{"formula": "Hf3S2SeTe3", "sg": "P31m", "case": "sheet, 2 layers", "xc": "HSE06+D3(BJ)", "calculated E_gap [eV]": 0.41}
{"formula": "CaZrO3", "sg": "Cmcm", "case": "(010) surface, 5.2 Å film", "xc": "r2SCAN+D3(BJ)", "calculated E_gap [eV]": 2.24}
{"formula": "(111) Ni6Pd2N surface", "sg": "Fm-3m", "case": "8.4 Å thick film", "xc": "BLYP", "calculated E_gap [eV]": 0.00}
{"formula": "Bi4As4Se8TeS3", "sg": "Pm", "xc": "HSE06+D3(BJ)", "calculated E_gap [eV]": 0.60}
{"formula": "BiPdGd", "case": "(110)-cut slab, ca. 12 Å thick, outermost gadolinium exchanged for yttrium", "xc": "r2SCAN meta-GGA", "calculated E_gap [eV]": 0.00}
{"formula": "Sc4BiS3", "sg": "Pmmm", "xc": "OFR2", "calculated E_gap [eV]": 0.00}
{"formula": "Al2MgSeS3", "sg": "Cm", "xc": "HSE06 hybrid DFT", "calculated E_gap [eV]": 3.56}
{"formula": "Al3Cu2RhScZr2", "sg": "Amm2", "xc": "WC", "calculated E_gap [eV]": 0.00}
{"formula": "ZnZrHfMg", "sg": "P4mm", "xc": "r2SCAN+SOC", "calculated E_gap [eV]": 0.00}
{"formula": "CsOsNO3", "sg": "Pnma", "case": "(010) surface, 10.9 Å film", "xc": "HISS+SOC", "calculated E_gap [eV]": 4.78}
{"formula": "YLa7O12", "sg": "Pm", "xc": "r2SCAN meta-GGA", "calculated E_gap [eV]": 2.77}
{"formula": "(11-20) Ga6PdPtBa2 surface", "sg": "R-3m", "case": "13.1 Å thick film", "xc": "HSE06 hybrid DFT", "calculated E_gap [eV]": 0.00}
{"formula": "(11-20) Sn6AuPd3 surface", "sg": "R-3m", "case": "6.6 Å thick film", "xc": "HSE06 hybrid DFT", "calculated E_gap [eV]": 0.00}
{"formula": "Sn3S4Se2", "sg": "C2/m", "case": "2D sheet, layer count 2", "xc": "rev-vdW-DF2", "calculated E_gap [eV]": 0.79}
{"formula": "Ga6P2As3Sb", "sg": "Cm", "case": "(010) surface, 17.9 Å film", "xc": "DFT (PBEsol)", "calculated E_gap [eV]": 0.80}
{"formula": "AgAu8Pd2", "case": "(110)-cut slab, about 8 Å thick, orientation given in the ordered crystal's axes, with nickel in place of the outermost gold", "xc": "HSE06 hybrid DFT", "calculated E_gap [eV]": 0.00}